{"compound": "olivine ScLiGeO₄", "method": "HSE06", "calculated band gap [eV]": 5.96}
{"compound": "ScYO₃", "space_group": "Pnma, no. 62", "method": "DD-r²SCANH with spin-orbit coupling", "calculated band gap [eV]": 7.29, "experiment": "ScYO3 (phase not stated): band gap = 5.8 eV (film, co-sputtered on Ge)"}
{"compound": "Y₂Ge₃", "space_group": "Immm, no. 71", "method": "r²SCAN", "calculated band gap [eV]": 0.00}
{"compound": "Sc₃Se₃S", "space_group": "I4₁32, no. 214", "method": "r²SCAN", "calculated band gap [eV]": 0.00}
{"compound": "Re₆Cs₄S₁₃", "space_group": "C2/c, no. 15", "method": "G0W0 with spin-orbit coupling", "calculated band gap [eV]": 2.52}
{"compound": "ZnHg₂S₃", "space_group": "Imm2, no. 44", "method": "HSE06", "calculated band gap [eV]": 1.11}
{"compound": "ordered Mg₀.₁₂₅Cd₀.₈₇₅O", "space_group": "P3m1, no. 156", "method": "HSE06", "calculated band gap [eV]": 1.45}
{"compound": "beta-In₂CdSe₄", "space_group": "I-4, no. 82", "method": "HSE06 with spin-orbit coupling", "calculated band gap [eV]": 1.71, "experiment": "band gap = 1.3 eV (β, indirect, absorption edge)"}
{"compound": "ErBO3", "space_group": "C2/c", "method": "HSE06", "remark": "4f levels left out", "calculated band gap [eV]": 7.48}
{"compound": "ordered Mg₀.₂₅Hg₀.₂₅Cd₀.₅S", "space_group": "I-42m, no. 121", "method": "r²SCANh", "calculated band gap [eV]": 2.20}
{"compound": "ordered Mg₀.₇₅Zn₀.₂₅S", "space_group": "P-43m, no. 215", "method": "TASK", "calculated band gap [eV]": 4.86}
{"compound": "GaScO₃", "space_group": "P6₃/mmc, no. 194", "method": "HSE06", "calculated band gap [eV]": 4.71}